Calculated properties

(10-10) trigonal Co5Fe6Ni surface [P-3m1, #164], 6.9 Å thin film
functional: r²SCAN
density of states within about 0.2 eV of the Fermi level: 0.505 states/eV per atom
spin polarisation near the Fermi level: -47.38 %

(110) tetragonal Hf4Rh5Sc surface [P4/mmm, #123], 9.2 Å thin film
functional: r²SCAN
density of states within about 0.2 eV of the Fermi level: 0.533 states/eV per atom

(11-20) hexagonal CaPt4Sn2Y surface [P-6m2, #187], 11.3 Å thin film
functional: r2SCAN+SOC
density of states within about 0.2 eV of the Fermi level: 0.493 states/eV per atom

ZrPtSi [P63mc], (10-10) surface, 7.3 Å film
functional: GGA-PBEsol
density of states within about 0.2 eV of the Fermi level: 0.624 states/eV per atom